compound & space group & case & lab value & theory & computed smallest direct gap [eV] \\
\hline
tetragonal NaLiS & P4/nmm & - & - & PBE0@PBE & 4.917 \\
rhombohedral In₃Al₄As₇ & R3m & - & - & HSE06 hybrid DFT & 1.466 \\
rock-salt SrO & - & +0.75% uniaxial strain along [001] & unstrained SrO (NaCl structure, Fm-3m): smallest direct gap = 5.79 eV (2 K, at X) & HSE06 hybrid DFT & 4.845 \\
orthorhombic In₃Ga₂As₅ & Imm2 & - & - & HSE06 hybrid DFT & 0.630 \\
AgZnAlS3 & Cm & on the lattice of AgZnGaS3 & - & GW (G₀W₀@HSE06) & 2.974 \\
orthorhombic Na₂SiP₂ & Ibam & - & - & r²SCAN0 & 2.893 \\
scheelite-type BaWO₄ & I4₁/a & at 6 GPa & - & optPBE-vdW & 4.622 \\
hexagonal Ac₂O₃ & - & at 8 GPa & - & HSE12+SOC & 5.569 \\